{"formula": "a-HfO2 with a surface OH coverage of 6.7 per nm²", "case": "H2O adsorbed on a full inhibitor layer of hexafluoroacetylacetone (enol) (bound by Hhfac + OH* → C5HO2F6* + H2O; 2.5 per nm²), 1.19 nm² supercell", "xc": "HSE06-D3(BJ)//r2SCAN+rVV10", "remark": "r2SCAN+rVV10 missed its lab check on layers' densities and losses; one patch of a glass that a learned potential made", "molecular adsorption energy (negative if bound) [eV]": -0.73}
{"formula": "a-Al2O3 with a surface OH coverage of 7.2 per nm²", "case": "reaction O-H* + Hf(NMe2)4 → O-Hf(NMe2)3* + HNMe2 (Hf(NMe2)4 = tetrakis(dimethylamido)hafnium) at a full inhibitor layer of acetylacetone (enol) (bound by Hacac + OH* → C5H7O2* + H2O; 3.6 per nm²), less one molecule per cell,, 1.11 nm² supercell", "xc": "ωB97M-V//r2SCAN+rVV10", "remark": "not checked against measurements; one patch of a glass that a learned potential made; the slab has a lower form", "reaction energy to the adsorbed products, relative to the separated reactants [eV]": -0.18}
{"formula": "gas-phase dissociative ionization e⁻ + WF5(OEt) → WF4(OEt) + F⁺ + 2 e⁻", "xc": "ωB97M-V//ωB97X-D3(BJ)", "remark": "not checked against measurements", "minimum energy thermochemically required for the reaction at 0 K [eV]": 22.29}
{"formula": "a-InGaZnO (In:Ga:Zn = 2:2:1)", "case": "O atom (bonded to 3 In and 1 Ga; to 3 In without the defect; 3.05 Å from the defect) at interstitial H (charge +1; as a hydroxyl; nearest metals Ga at 2.3 Å, Zn at 2.5 Å, Zn at 2.9 Å, In at 3.0 Å and In at 3.1 Å)", "xc": "r2SCAN meta-GGA", "remark": "not checked against measurements; a learned potential made the glass; without the cell's charged background, about 0.2 eV higher per unit of positive charge; with the core hole its sign may differ", "initial-state O 1s core-level binding energy shift relative to the O average in the defect-free film [eV]": 0.17, "O 1s binding energy shift without final-state effects, relative to the same atom in the absence of the defect [eV]": 0.54}
{"formula": "β-silicon nitride", "case": "P_{Si}–B_{Si} center, q = +1, S = 1/2, approximately C1 symmetry", "xc": "PBEsol on HSE06 geometries", "integrated spin density summed over all B sites [electrons]": -0.01, "integrated spin density summed over all N sites [electrons]": 1.00, "integrated spin density summed over all P sites [electrons]": 0.00, "integrated spin density summed over all Si sites [electrons]": 0.01}
{"formula": "a-InGaZnO4 model prepared by cooling at 3 K/ps", "case": "Ga atom (bonded to 5 O; 3.58 Å from the defect) at an O vacancy holding one H (charge -1; as H on metal; the missing O was bonded to 1 In, 1 Ga and 2 Zn; nearest metals Zn at 1.6 Å, Zn at 1.9 Å, Ga at 2.2 Å, In at 2.6 Å and Ga at 3.0 Å)", "xc": "r2SCAN meta-GGA", "remark": "such values missed their lab check; a learned potential made the glass; metals trap two of the electrons, and in HSE06 such forms are almost never as stable as charge +1", "⁷¹Ga NMR quadrupolar coupling parameter C_Q [MHz]": -16.3, "asymmetry parameter η of the electric field gradient tensor": 0.81}
{"formula": "gaseous SnCp", "case": "name: (cyclopentadienyl)tin", "xc": "ωB97M-V without VV10//ωB97X-D3(BJ)", "remark": "not checked against measurements", "static electronic polarizability (α_xx + α_yy + α_zz)/3 [Å^3]": 16.2}
{"formula": "clean copper (111) surface", "case": "reaction CHO2* → H* + CO2 at a full inhibitor layer of HCOOH (bound by HCOOH → CHO2* + ½ H2; 6.7 per nm²), 1.48 nm² supercell", "xc": "r2SCAN+rVV10", "remark": "this method missed its lab check on layers' densities and losses; a higher saddle may lie on the way; other bonds change too", "E_a [eV]": 0.96}
{"formula": "the product complex of the gas-phase ligand exchange TaBr5 + AlI3 → TaBr4I + AlBrI2", "case": "singlet", "xc": "PW6B95-D3(BJ)//ωB97X-D3(BJ)", "remark": "not checked against measurements", "ΔH(298 K) relative to separated reactants [kJ mol⁻¹]": -99.1}
{"formula": "iridium monosilicide", "sg": "Pnma, orthorhombic", "case": "random vacancies on the Ir sublattice, c = 6.0/100 per lattice site, or 12% relative to Ir sites only, static ions, directional average", "xc": "r2SCAN + Kubo-Greenwood on PBEsol geometries", "remark": "not checked against measurements; over 15% unsure, as the sampled cells differ; the true value may be far higher, owing to localization; part may come from the host's own distortion", "residual (zero-temperature) resistivity [μΩ cm]": 305, "ρ_res/c (c = defect concentration) [μΩ cm per % of sites]": 51}
{"formula": "formation of [Cu(C2H4N4)(H2O)2]⁺ from [Cu(H2O)4]⁺ and C2H4N4 in water with loss of 2 H2O", "case": "ligand, in any protonation state: 3-amino-1,2,4-triazole", "xc": "ωB97M-V/C-PCM//B3LYP-D4 with no outer waters", "remark": "the same calculation in ωB97M-V/SMD missed its lab check", "log K for binding at 25 °C": 6.9}
{"formula": "amorphous In-Ga-Zn oxide (In:Ga:Zn = 1:3:2)", "case": "O atom (bonded to 2 Ga and 1 Zn; 2.97 Å from the defect) at interstitial H (charge -1; as H on metal; nearest metals Zn at 1.7 Å, Zn at 2.1 Å, Ga at 2.5 Å, In at 3.2 Å and Zn at 3.4 Å)", "xc": "r2SCAN meta-GGA", "remark": "such values missed their lab check; a learned potential made the glass; usually not the lowest form at this charge", "¹⁷O quadrupolar coupling constant C_Q [MHz]": 4.42, "asymmetry parameter η of the electric field gradient tensor": 0.31}
{"formula": "amorphous oxide of Ga and Zn in the atomic ratio 1:1", "case": "O atom (bonded to 2 Ga and 1 Zn; 3.09 Å from the defect) at an O vacancy (charge 0; the missing O was bonded to 2 Ga and 1 Zn; nearest metals Zn at 1.6 Å, Ga at 1.6 Å, Ga at 2.7 Å, Zn at 3.7 Å and Ga at 3.7 Å)", "xc": "LAK on r2SCAN geometries", "remark": "such values missed their lab check; a learned potential made the glass", "¹⁷O quadrupolar coupling constant C_Q [MHz]": 3.97}
{"formula": "lone molybdenum atom on a free-standing one-layer 1T-HfS2 membrane with one missing S atom in the top face", "xc": "HSE06+rVV10 on r2SCAN+rVV10 geometries", "remark": "the same calculation in r2SCAN+rVV10 missed its lab check", "E_b at the lowest-energy site, relative to the free atom (positive = bound) [eV]": 3.89, "E_TS − E_free atom for penetration through the sheet [eV]": -0.71, "energy at the most stable site relative to an adatom on the pristine sheet [eV]": -0.83, "E_TS for penetration vs. adatom on the pristine sheet [eV]": 2.35}
{"formula": "adsorbate-free Co(0001)", "case": "surface Co atom (bonded to 9 Co, and to Mo of the adsorbate; 0.2 Å below the adsorbate-free surface's top heavy atom) beside the adsorbed product of the step MoOCl4 → MoOCl3* + Cl*, coverage 1.19 × 10¹⁴ cm⁻²", "xc": "RPBE ΔSCF on r2SCAN+rVV10 geometries", "remark": "its lab check passed, but had no case like this; its calibration, in a metal, may not carry over; the product may have lower forms; about the mean of a spin-split line", "Co 2p3/2 core-level binding energy (CLBE, Fermi-level reference, aligned to one measured peak) [eV]": 778.43}
{"formula": "a-InGaZnO (In:Ga:Zn = 4:1:1)", "case": "O atom (neighbours Ga at 1.90 Å (which has 5 O), In at 2.12 Å (6 O), In at 2.22 Å (6 O), Zn at 2.27 Å (5 O)), sample from quench run 4, no defects, structurally rearranged to lower energy, line broadening of 1 eV, absolute energy scale set by the measured peak of ZnO", "xc": "LAK with a full core hole on r2SCAN geometries", "remark": "not checked against measurements; a learned potential made the glass", "O K-edge XANES peak height (absolute cross section, peak 1 of 2) [Mb]": 1.09, "O K-edge XANES peak height (absolute cross section, 2nd of 2 peaks) [Mb]": 0.92}